- AlN(0001) with a 3:4 ratio of adsorbed F to top-layer Al, surface Al atom (bonded to 3 N and F; 1.8 Å below the adsorbate-free surface's top heavy atom) beside intact adsorbed pyridine, adsorbed at an areal density of 1.00/nm²: r²SCAN ΔSCF on r²SCAN+rVV10 geometries (remark: its lab check passed, but had no case like this; the slab has an unscreened polarization field; the slab's own field lowers the top's lines by roughly 0.55 eV against the substrate's; its calibration, in a metal, may not carry over; a bond of the surface opens) BE(Al 2p3/2) relative to E_vac of the surface prior to adsorption (single-line experimental calibration) 80.81 eV
- bare (0001) surface of α-Al2O3, surface Al atom (bonded to 3 O, and to Cl of the adsorbate; 0.4 Å above the adsorbate-free surface's top heavy atom; one of 3 alike) beside intact adsorbed GaCl3, adsorbed at an areal density of 0.73/nm²: HSE06 ΔSCF on r²SCAN+rVV10 geometries (remark: its lab check passed, but had no case like this; its calibration, in a metal, may not carry over) BE(Al 2p3/2) relative to E_vac of the surface prior to adsorption (single-line experimental calibration) 79.05 eV
- clean (111) surface of aluminum, surface Al atom (bonded to 2 Al, and to 3 F and Cl of the adsorbate; 1.9 Å above the adsorbate-free surface's top heavy atom) beside reacted ClF3 (split into Cl (on Al) and 3 × F (on Al)), adsorbed at an areal density of 0.91/nm²: PBEsol ΔSCF on r²SCAN+rVV10 geometries (remark: its lab check passed, but had no case like this; other products may be lower) EB(Al 2p3/2) (EF = 0, calibrated to one experimental line) 74.33 eV, ΔBE(Al 2p3/2) vs. the substrate peak 1.69 eV